Computed values

When Al$_{3}$B$_{2}$As$_{5}$ (R3m, rhombohedral) (biaxial ε$_{∥}$ = +1.2%, (10-10) plane) is calculated with DFT-r2SCAN, the strain energy E$_{s}$ is 3.467 meV per atom and the avg. in-plane stress (+ = tension) is 2.370 GPa.